Calculated properties

compound  system  theory  remark  result
reaction Ti(CH3)Cl3(g) + SiH4(g) → Ti(SiH3)(CH3)Cl2(g) + HCl(g)  -  ωB97M-V//ωB97X-D3(BJ)  -  Eckart tunnelling correction κ for the highest-energy TS at 100 °C 1.1; Eckart tunnelling correction κ for the highest-energy TS at 200 °C 1.1; Eckart tunnelling correction κ for the highest-energy TS at 300 °C 1; Eckart tunnelling correction κ for the highest-energy TS at 400 °C 1
the gas-phase ligand exchange VOCl3 + AlH3 → VH(O)Cl2 + AlH2Cl  -  ωB97M-V//ωB97X-D3(BJ)  -  Eckart tunnelling correction κ for the highest-energy TS at 100 °C 1; Eckart tunnelling correction κ for the highest-energy TS at 200 °C 1; Eckart tunnelling correction κ for the highest-energy TS at 300 °C 1; Eckart tunnelling correction κ for the highest-energy TS at 400 °C 1
addition reaction MoO2Cl2 + SiH4 → MoO(SiH3)(OH)Cl2 in the gas phase  -  ωB97M-V//ωB97X-D3(BJ)  -  Eckart tunnelling correction κ for the highest-energy TS at 100 °C 7; Eckart tunnelling correction κ for the highest-energy TS at 200 °C 2.8; Eckart tunnelling correction κ for the highest-energy TS at 300 °C 1.9; Eckart tunnelling correction κ for the highest-energy TS at 400 °C 1.6
insertion GeCl4(g) + SiF2(g) → GeCl3SiClF2(g)  -  ωB97M-V//ωB97X-D3(BJ)  -  Eckart tunnelling correction κ for the highest-energy TS at 100 °C 1; Eckart tunnelling correction κ for the highest-energy TS at 200 °C 1; Eckart tunnelling correction κ for the highest-energy TS at 300 °C 1; Eckart tunnelling correction κ for the highest-energy TS at 400 °C 1
the gas-phase insertion MoH2Cp2 + SiF2 → MoH(SiHF2)Cp2  -  ωB97M-V//ωB97X-D3(BJ)  -  Eckart tunnelling correction κ for the highest-energy TS at 100 °C 1.1; Eckart tunnelling correction κ for the highest-energy TS at 200 °C 1.1; Eckart tunnelling correction κ for the highest-energy TS at 300 °C 1.1; Eckart tunnelling correction κ for the highest-energy TS at 400 °C 1
gas-phase ligand exchange Mo(CH2CHCH2)Cp(CO)2 + AlCl3 → MoCpCl(CO)2 + Al(CH2CHCH2)Cl2  -  ωB97M-V//ωB97X-D3(BJ)  -  Eckart tunnelling correction κ for the highest-energy TS at 100 °C 1; Eckart tunnelling correction κ for the highest-energy TS at 200 °C 1; Eckart tunnelling correction κ for the highest-energy TS at 300 °C 1; Eckart tunnelling correction κ for the highest-energy TS at 400 °C 1
gas-phase abstraction Ru(EtCp)2 + CH3 → Ru(cyclo[C(CHCH3)CHCHCHCH])(EtCp) + CH4  -  ωB97M-V//ωB97X-D3(BJ)  -  Eckart tunnelling correction κ for the highest-energy TS at 100 °C 8.5; Eckart tunnelling correction κ for the highest-energy TS at 200 °C 3.5; Eckart tunnelling correction κ for the highest-energy TS at 300 °C 2.3; Eckart tunnelling correction κ for the highest-energy TS at 400 °C 1.8
gas-phase protolysis MoCp(CO)2(NO) + N2H4 → Mo(NH2NH)(CO)2(NO) + CpH  -  ωB97M-V//ωB97X-D3(BJ)  -  Eckart tunnelling correction κ for the highest-energy TS at 100 °C 1; Eckart tunnelling correction κ for the highest-energy TS at 200 °C 1; Eckart tunnelling correction κ for the highest-energy TS at 300 °C 1; Eckart tunnelling correction κ for the highest-energy TS at 400 °C 1
protolytic elimination of HBr from TaBr5 + N2H4 to form Ta(NH2NH)Br4 in the gas phase  -  ωB97M-V//ωB97X-D3(BJ)  -  Eckart tunnelling correction κ for the highest-energy TS at 100 °C 1; Eckart tunnelling correction κ for the highest-energy TS at 200 °C 1; Eckart tunnelling correction κ for the highest-energy TS at 300 °C 1; Eckart tunnelling correction κ for the highest-energy TS at 400 °C 1
gas-phase reaction of Co(CO)3 with Si2H6 giving the oxidative-addition product Co(SiH3)2(CO)3  -  ωB97M-V//ωB97X-D3(BJ)  -  Eckart tunnelling correction κ for the highest-energy TS at 100 °C 1; Eckart tunnelling correction κ for the highest-energy TS at 200 °C 1; Eckart tunnelling correction κ for the highest-energy TS at 300 °C 1; Eckart tunnelling correction κ for the highest-energy TS at 400 °C 1
the gas-phase reaction WF6 + Si(NH2)4 → W(NHSi(NH2)3)F5 + HF  second reactant: a molecular model of an amino group; surface modeled: silicon nitride  ωB97M-V//ωB97X-D3(BJ)  another of the model's groups binds in the highest saddle, which may lie too low  Eckart tunnelling correction κ for the highest-energy TS at 100 °C 1.2; Eckart tunnelling correction κ for the highest-energy TS at 200 °C 1.1; Eckart tunnelling correction κ for the highest-energy TS at 300 °C 1.1; Eckart tunnelling correction κ for the highest-energy TS at 400 °C 1.1
the gas-phase ligand exchange AlCl3 + SiH(CH3)3 → AlHCl2 + SiCl(CH3)3  -  ωB97M-V//ωB97X-D3(BJ)  -  Eckart tunnelling correction κ for the highest-energy TS at 100 °C 1; Eckart tunnelling correction κ for the highest-energy TS at 200 °C 1; Eckart tunnelling correction κ for the highest-energy TS at 300 °C 1; Eckart tunnelling correction κ for the highest-energy TS at 400 °C 1
gas-phase reaction between WO2Cl2 and CH3 yielding WO2Cl and CH3Cl by abstraction  -  ωB97M-V//ωB97X-D3(BJ)  -  Eckart tunnelling correction κ for the highest-energy TS at 100 °C 1; Eckart tunnelling correction κ for the highest-energy TS at 200 °C 1; Eckart tunnelling correction κ for the highest-energy TS at 300 °C 1; Eckart tunnelling correction κ for the highest-energy TS at 400 °C 1
gas-phase abstraction Ir(EtCp)(cod) + OH → Ir(cyclo[CH2CH2CHCHCH2CHCHCH])(EtCp) + H2O  cod: 1,5-cyclooctadiene  ωB97M-V//ωB97X-D3(BJ)  -  Eckart tunnelling correction κ for the highest-energy TS at 100 °C 1; Eckart tunnelling correction κ for the highest-energy TS at 200 °C 1; Eckart tunnelling correction κ for the highest-energy TS at 300 °C 1; Eckart tunnelling correction κ for the highest-energy TS at 400 °C 1
reaction CuI(g) + Si2H6(g) → Cu(SiH3)(g) + SiH3I(g)  -  ωB97M-V//ωB97X-D3(BJ)  -  Eckart tunnelling correction κ for the highest-energy TS at 100 °C 1; Eckart tunnelling correction κ for the highest-energy TS at 200 °C 1; Eckart tunnelling correction κ for the highest-energy TS at 300 °C 1; Eckart tunnelling correction κ for the highest-energy TS at 400 °C 1
gas-phase silylation Ni(CH2CHCH2)Cp + Si2H6 → Ni(SiH3)Cp + SiH3CH2CHCH2  -  ωB97M-V//ωB97X-D3(BJ)  -  κ_Eck at 100 °C for the highest TS along the path on the singlet PES 1; κ_Eck at 200 °C for the highest TS along the path on the singlet PES 1; κ_Eck at 300 °C for the highest TS along the path on the singlet PES 1; κ_Eck at 400 °C for the highest TS along the path on the singlet PES 1
gas-phase reaction Hf(CH3)2Cp2 + cyclo[NHSiH2NHSiH2] → Hf(NHSiH2NHSiH2(cyclo[CHCHCHCHCH]))(CH3)2Cp  second reactant: a molecular model of a silazane ring of two Si; surface modeled: silicon nitride  ωB97M-V//ωB97X-D3(BJ)  another of the model's groups binds in the highest saddle, which may lie too low  Eckart tunnelling correction κ for the highest-energy TS at 100 °C 1; Eckart tunnelling correction κ for the highest-energy TS at 200 °C 1; Eckart tunnelling correction κ for the highest-energy TS at 300 °C 1; Eckart tunnelling correction κ for the highest-energy TS at 400 °C 1
the gas-phase ligand exchange Rh(CH2CHCHCH2)Cp + AlH3 → RhH(CH2CHCHCH2) + AlH2Cp  -  ωB97M-V//ωB97X-D3(BJ)  -  Eckart tunnelling correction κ for the highest-energy TS at 100 °C 1; Eckart tunnelling correction κ for the highest-energy TS at 200 °C 1; Eckart tunnelling correction κ for the highest-energy TS at 300 °C 1; Eckart tunnelling correction κ for the highest-energy TS at 400 °C 1
gas-phase reaction MoH2Cp2 + SiH3OSiOSiH3 → MoH(SiH(OSiH3)2)Cp2  second reactant: a molecular model of a twofold Si, which is a silylene; surface modeled: silica  ωB97M-V//ωB97X-D3(BJ)  -  Eckart tunnelling correction κ for the highest-energy TS at 100 °C 1; Eckart tunnelling correction κ for the highest-energy TS at 200 °C 1; Eckart tunnelling correction κ for the highest-energy TS at 300 °C 1; Eckart tunnelling correction κ for the highest-energy TS at 400 °C 1
gas-phase reaction Mo(CO)5 + HOSiH2OSiH2OH → MoH(OSiH2OSiH2OH)(CO)5  second reactant: a molecular model of a pair of neighbouring silanols; surface modeled: silica  ωB97M-V//ωB97X-D3(BJ)  -  Eckart tunnelling correction κ for the highest-energy TS at 100 °C 2.8; Eckart tunnelling correction κ for the highest-energy TS at 200 °C 1.9; Eckart tunnelling correction κ for the highest-energy TS at 300 °C 1.5; Eckart tunnelling correction κ for the highest-energy TS at 400 °C 1.4
gas-phase reaction Si(CH3)3(OCH3) + SiH(NH2)3 → SiH(CH3)3 + Si(NH2)3(OCH3)  second reactant: a molecular model of a hydride on nitride; surface modeled: silicon nitride  ωB97M-V//ωB97X-D3(BJ)  -  Eckart tunnelling correction κ for the highest-energy TS at 100 °C 1; Eckart tunnelling correction κ for the highest-energy TS at 200 °C 1; Eckart tunnelling correction κ for the highest-energy TS at 300 °C 1; Eckart tunnelling correction κ for the highest-energy TS at 400 °C 1
the gas-phase reaction WF6 + cyclo[CH2SiH2CH2SiH2] → W(CH2SiH2CH2SiH2F)F5  second reactant: a molecular model of a carbosilane ring of two Si; surface modeled: a low-k organosilicate  ωB97M-V//ωB97X-D3(BJ)  -  Eckart tunnelling correction κ for the highest-energy TS at 100 °C 1; Eckart tunnelling correction κ for the highest-energy TS at 200 °C 1; Eckart tunnelling correction κ for the highest-energy TS at 300 °C 1; Eckart tunnelling correction κ for the highest-energy TS at 400 °C 1
the gas-phase reaction MoO2Br2 + Si(OH)(OSiH3)3 → MoO(OSi(OSiH3)3)(OH)Br2  second reactant: a molecular model of a lone silanol; surface modeled: silica  ωB97M-V//ωB97X-D3(BJ)  -  Eckart tunnelling correction κ for the highest-energy TS at 100 °C 4.3; Eckart tunnelling correction κ for the highest-energy TS at 200 °C 2.3; Eckart tunnelling correction κ for the highest-energy TS at 300 °C 1.8; Eckart tunnelling correction κ for the highest-energy TS at 400 °C 1.5
gas-phase reaction MoCl5 + cyclo[OSiH2OSiH2OSiH2] → Mo(OSiH2OSiH2OSiH2Cl)Cl4  second reactant: a molecular model of a siloxane ring of three Si; surface modeled: silica  ωB97M-V//ωB97X-D3(BJ)  -  Eckart tunnelling correction κ for the highest-energy TS at 100 °C 1; Eckart tunnelling correction κ for the highest-energy TS at 200 °C 1; Eckart tunnelling correction κ for the highest-energy TS at 300 °C 1; Eckart tunnelling correction κ for the highest-energy TS at 400 °C 1
the gas-phase ligand exchange TaBr5 + SiCl4 → TaBr4Cl + SiBrCl3  -  ωB97M-V//ωB97X-D3(BJ)  -  Eckart tunnelling correction κ for the highest-energy TS at 100 °C 1; Eckart tunnelling correction κ for the highest-energy TS at 200 °C 1; Eckart tunnelling correction κ for the highest-energy TS at 300 °C 1; Eckart tunnelling correction κ for the highest-energy TS at 400 °C 1
gas-phase silylation Ir(EtCp)(chd) + SiH4 → Ir(SiH3)(chd) + EtCpH  EtCpH: 1-ethylcyclopentadiene, chd: 1,3-cyclohexadiene  ωB97M-V//ωB97X-D3(BJ)  -  Eckart tunnelling correction κ for the highest-energy TS at 100 °C 1; Eckart tunnelling correction κ for the highest-energy TS at 200 °C 1; Eckart tunnelling correction κ for the highest-energy TS at 300 °C 1; Eckart tunnelling correction κ for the highest-energy TS at 400 °C 1
protolytic elimination of HF from TaF5 + HCl to form TaClF4 in the gas phase  -  ωB97M-V//ωB97X-D3(BJ)  -  Eckart tunnelling correction κ for the highest-energy TS at 100 °C 1; Eckart tunnelling correction κ for the highest-energy TS at 200 °C 1; Eckart tunnelling correction κ for the highest-energy TS at 300 °C 1; Eckart tunnelling correction κ for the highest-energy TS at 400 °C 1
protolytic elimination of H2 from SiH4 + HCl to form SiH3Cl in the gas phase  -  ωB97M-V//ωB97X-D3(BJ)  -  Eckart tunnelling correction κ for the highest-energy TS at 100 °C 1.9; Eckart tunnelling correction κ for the highest-energy TS at 200 °C 1.5; Eckart tunnelling correction κ for the highest-energy TS at 300 °C 1.3; Eckart tunnelling correction κ for the highest-energy TS at 400 °C 1.2
gas-phase reaction HfCp2Cl2 + Si(OH)(NH2)3 → Hf(OSi(NH2)3)CpCl2 + CpH  second reactant: a molecular model of a silanol on nitride; surface modeled: silicon nitride  ωB97M-V//ωB97X-D3(BJ)  another of the model's groups binds in the highest saddle, which may lie too low  Eckart tunnelling correction κ for the highest-energy TS at 100 °C 2.1; Eckart tunnelling correction κ for the highest-energy TS at 200 °C 1.6; Eckart tunnelling correction κ for the highest-energy TS at 300 °C 1.4; Eckart tunnelling correction κ for the highest-energy TS at 400 °C 1.3
vapor-phase conversion of In(CH3)3 and Si2H6 into InH(CH3)2 and CH3SiH2SiH3 by exchange of ligands  -  ωB97M-V//ωB97X-D3(BJ)  -  Eckart tunnelling correction κ for the highest-energy TS at 100 °C 1.1; Eckart tunnelling correction κ for the highest-energy TS at 200 °C 1.1; Eckart tunnelling correction κ for the highest-energy TS at 300 °C 1; Eckart tunnelling correction κ for the highest-energy TS at 400 °C 1
vapor-phase conversion of WOCl4 and SiH2I2 into WOCl3I and SiH2ClI by exchange of ligands  -  ωB97M-V//ωB97X-D3(BJ)  -  Eckart tunnelling correction κ for the highest-energy TS at 100 °C 1; Eckart tunnelling correction κ for the highest-energy TS at 200 °C 1; Eckart tunnelling correction κ for the highest-energy TS at 300 °C 1; Eckart tunnelling correction κ for the highest-energy TS at 400 °C 1
reaction NiCl2(g) + Si2H6(g) → Ni(SiH3)Cl(g) + SiH3Cl(g)  -  ωB97M-V//ωB97X-D3(BJ) (ωB97X-V for some structures)  -  Eckart tunnelling correction κ for the highest-energy TS at 100 °C 1; Eckart tunnelling correction κ for the highest-energy TS at 200 °C 1; Eckart tunnelling correction κ for the highest-energy TS at 300 °C 1; Eckart tunnelling correction κ for the highest-energy TS at 400 °C 1